We ran BEEF-vdW on HgF2 (Fm-3m) and found that its computed least direct gap is 1.16 eV.
When delta-Y2S3 (P21/m) (on the r2SCAN structure) is calculated with GLLB-SC, the computed least direct gap is 3.16 eV. In the lab, Y2S3 (P21/m) shows a band gap of 2.58 eV (monoclinic).
We ran HSE on cotunnite-type SrH$_2$ and found that its computed least direct gap is 4.91 eV.
We ran G₀W₀@r²SCAN on calcite-type GaBO3 (R-3c) (on the r2SCAN structure) and found that its computed least direct gap is 7.27 eV.